Calculated properties

* Hf₃CoRu₂ (P4/mmm, #123): r²SCAN volume-normalized absorption cross section of a small nanosphere in water (400–700 nm) 10 μm²/μm³, volume-normalized absorption cross section of a small nanosphere in water (700–1350 nm) 4.9 μm²/μm³
* Ba₄AsTe₂Cl (P2/m, #10): r²SCAN+rVV10 electron effective mass along the b axis 0.31 mₑ, effective electron mass m*e (∥ [101]) 0.32 mₑ, effective electron mass m*e (∥ [101̄]) 1.2 mₑ